Calculated properties

Compound & Symmetry & observed & Theory & Result \\
\hline
rubidium palladium platinum oxide Rb2Pd3PtO6 & R-3m & - & r²SCAN & density 6.08 g/cm3; decomposition energy (negative if stable) -28 meV/atom; cohesive energy 3.98 eV per atom \\
calcium nickel silicide CaNi2Si & Pnma & - & r²SCAN & density 5.06 g/cm3; decomposition energy (negative if stable) 74 meV/atom; cohesive energy 4.49 eV per atom; total density of states (TDOS) at E_F 0.49 per eV per atom \\
lutetium rhodium boride LuRh3B & Pm-3m & - & r2SCAN+rVV10 & density 11.67 g/cm3; decomposition energy (negative if stable) -51 meV/atom; cohesive energy 6.52 eV per atom; total density of states (TDOS) at E_F 0.63 per eV per atom \\
2H-PbI2 & P-3m1 & density = 6.18 g/cm³ (hexagonal) & rev-vdW-DF2 & density 6.01 g/cm3; decomposition energy (negative if stable) -634 meV/atom \\
lithium cyanide & Pnma & density = 1.025 g/cm³ (orthorhombic) & r²SCAN & density 1.04 g/cm3; decomposition energy (negative if stable) 308 meV/atom; cohesive energy 4.99 eV per atom \\
rock salt niobium(IV) carbide & Fm-3m & density = 7.8 g/cm³ (face-centred cubic), cohesive energy = 1570 kJ/mol (B1) & r²SCAN & density 7.74 g/cm3; decomposition energy (negative if stable) 5 meV/atom; cohesive energy 7.66 eV per atom; total density of states (TDOS) at E_F 0.35 per eV per atom \\
Li2PtH4 & I4/mmm & - & r2SCAN+rVV10 & density 5.46 g/cm3; cohesive energy 3.14 eV per atom \\
Sr2PdSiC6 & P-6m2 & - & PBEsol & density 4.34 g/cm3; total density of states (TDOS) at E_F 0.38 per eV per atom \\
ordered Cs2Te0.5S2.5 & Pmn21 & - & r2SCAN+rVV10 & density 3.95 g/cm3; decomposition energy (negative if stable) -1 meV/atom; cohesive energy 3.13 eV per atom \\
Sc2UO5F2 & Cmmm & - & r²SCAN & density 4.89 g/cm3; decomposition energy (negative if stable) 37 meV/atom; cohesive energy 6.65 eV per atom \\
intermetallic Ti2NiCu & Pmm2 & - & r²SCAN & density 6.62 g/cm3; total density of states (TDOS) at E_F 0.82 per eV per atom \\
indium metal & C2/m & In (I4/mmm): cohesive energy = 58 kcal/mol (298 K); In (distorted ccp, I4/mmm): density = 7.31 g/cm³ & r2SCAN+rVV10 & density 7.34 g/cm3; cohesive energy 2.64 eV per atom; total density of states (TDOS) at E_F 0.406 per eV per atom \\